First-principles data

| Compound | Case | Functional | Remark | Result |
|---|---|---|---|---|
| uncovered (110) face of tungsten | surface W atom (bonded to H and 10 W, and to Si of the adsorbate; level with the adsorbate-free surface's top heavy atom; one of 3 alike) beside intact adsorbed SiH3(NiPr2), coverage 0.88 × 10¹⁴ cm⁻² | PBEsol ΔSCF on r2SCAN+rVV10 geometries | its lab check passed, but had no case like this; partly dissociated, with a bond stretched by over 18%; at best metastable, as a reacted form is lower | BE(W 4f7/2) relative to the Fermi edge with single-line experimental calibration 31.09 eV; W 4f7/2 chemical shift referenced to the substrate's own W 4f7/2 line -0.30 eV |
| hydroxylated (111) surface of MgO with a bridging OH coverage of 13.1 nm⁻² | W atom (bonded to 6 F, and to O of the surface) of intact adsorbed WF6, coverage 1.09 × 10¹⁴ cm⁻² | PBEsol ΔSCF on r2SCAN+rVV10 geometries | its lab check passed, but had no case like this; its calibration, in a metal, may not carry over; at best metastable, as a reacted form is lower; a bond of the surface opens; less sure, as electrons probably drifted into a level that the hole pulls down; functionals disagree widely; less sure for a transition metal in a compound | W 4f7/2 binding energy (referenced to the vacuum level of the adsorbate-free surface, calibrated to one measured line) 38.99 eV |